Computed values

Task: estimate the DFT-r2SCAN result for LaCo2B2 (I4/mmm, #139).
Answer: formation energy -0.44 eV/atom

Task: estimate the r2SCAN+rVV10 result for KTaWO6 (Ima2, #46).
Answer: formation energy -2.71 eV/atom

Q: What does HSE06+D3 give for ZrSe2 (P-3m1)?
A: The formation energy is -1.54 eV/atom.

Task: estimate the r2SCAN+D4 result for Sb2AsSe2 (C2/m, #12).
Answer: formation energy -0.20 eV/atom

Task: estimate the DFT-r2SCAN result for Sc3IrAl3Ge2 (P-62m, #189).
Answer: formation energy -0.96 eV/atom

Q: What does DFT-HSE06 give for MgSnO3 (R3c, #161)?
A: The formation energy is -2.13 eV/atom.

Q: What does r2SCAN+rVV10 give for ZnAl2GeN4 (I-42m, #121)?
A: The formation energy is -1.03 eV/atom.

Task: estimate the r2SCAN+U result for Sr5Cu2O8 (I4/mmm, #139).
Answer: formation energy -2.30 eV/atom

Task: estimate the DFT-r2SCAN result for Sc2SbSe (Pmmn, #59).
Answer: formation energy -1.46 eV/atom

Q: What does DFT-r2SCAN give for LaMg4Zn2 (P4_2/mnm, #136)?
A: The formation energy is -0.19 eV/atom.

Task: estimate the DFT-r2SCAN result for SrAl2Si2 (P-3m1, #164).
Answer: formation energy -0.36 eV/atom

Q: What does r2SCAN+rVV10 give for Cu2CdSiSe3S (Cm, #8)?
A: The formation energy is -0.50 eV/atom.